Simulation summary

## (0 1 2) LiSr4BiTe3 surface in Pmmn
r²SCAN results
surface energy σ: 0.51 J/m²

## (0 0 1) Mg2HfTe4 surface in P4_122
r2SCAN+rVV10 results
surface energy σ: 0.46 J/m²

## ZnAu2SiSe4 in I-4, (110) surface
r²SCAN results
remark: perhaps lowered by a distortion
surface energy σ: 0.22 J/m²

## (0001) SrAlSi surface in P-6m2
r²SCAN results
surface energy σ: 0.90 J/m²

## (0 4 1) ScNi4Si surface in Cmmm, NM calculation
PBEsol results
surface energy σ: 2.22 J/m²

## (21-30) Ba3Sc2Te2O12 surface in P-6m2
r²SCAN results
remark: may be polar
surface energy σ: 0.88 J/m²

## CrFe2 in P-3m1, (01-11) surface
r²SCAN results
surface energy σ: 2.31 J/m²

## (1 1 0) BiInO4 surface in P-42_1m
r²SCAN results
surface energy σ: 1.15 J/m²

## La2Al2O in Fd-3m, (111) surface
r²SCAN results
surface energy σ: 0.94 J/m²

## (0 2 1) BeB6C surface in C2/m
r²SCAN results
surface energy σ: 3.08 J/m²

## (0 0 1) Ca2MgScAlSiS8 surface in P2_1/m
r²SCAN results
surface energy σ: 0.58 J/m²

## (1 0 0) Y2Be2O5 surface in C2/c
r²SCAN results
surface energy σ: 1.27 J/m²

## (0001) Hf3HgB5H surface in P-3m1
r²SCAN results
surface energy σ: 0.21 J/m²

## (1 1 0) AgInZrF8 surface in P-1
r²SCAN results
surface energy σ: 0.45 J/m²

## LiTiTa3N5 in Cmcm, (010) surface
r²SCAN results
surface energy σ: 2.34 J/m²

## (2 1 1) Ti4As3 surface in I-43d
r²SCAN results
surface energy σ: 1.45 J/m²

## Zn2Ga2S5 in P1, (001) surface
r²SCAN results
remark: may be polar
surface energy σ: 0.69 J/m²

## GaZr4C2S4 in P2/m, (001) surface
r²SCAN results
surface energy σ: 0.19 J/m²

## (1 1 4) KBaHgS2F surface in Pmmn
r2SCAN+rVV10 results
surface energy σ: 0.34 J/m²

## (1 1 1) CdIn3GeN5 surface in C222_1
r²SCAN results
surface energy σ: 1.69 J/m²

## (1 1 1) SrPbS2 surface in P4/mmm
r2SCAN+rVV10 results
surface energy σ: 0.63 J/m²

## PtCd in Pmma, (111) surface
r²SCAN results
surface energy σ: 1.21 J/m²

## (1 1 0) BaHgSe2 surface in I4/mcm
r2SCAN+rVV10 results
surface energy σ: 0.54 J/m²

## (1 0 0) MoSi6PSe8S8 surface in P1
r2SCAN+rVV10 results
surface energy σ: 0.11 J/m²

## (11-23) Ga2Al4O9 surface in P-3c1
r²SCAN results
surface energy σ: 1.93 J/m²

## (10-10) CaWN2 surface in P-6m2
r²SCAN results
surface energy σ: 2.33 J/m²

## (0 1 0) HfTa3Si2 surface in Fmm2
r²SCAN results
surface energy σ: 2.92 J/m²

## (0 0 1) CdSn2O5 surface in Cmcm
r²SCAN results
surface energy σ: 1.02 J/m²

## (11-26) CuNbO3 surface in R3c
r²SCAN results
remark: may be polar
surface energy σ: 0.95 J/m²

## (10-10) Y4O5Te surface in P-3m1
r²SCAN results
surface energy σ: 0.82 J/m²

## HoErTaB6 in P-6m2, (21-31) surface
r2SCAN+rVV10 results
surface energy σ: 2.82 J/m²

## La12AuTa3O28 in P2/m, (110) surface
r²SCAN results
remark: may be polar
surface energy σ: 1.05 J/m²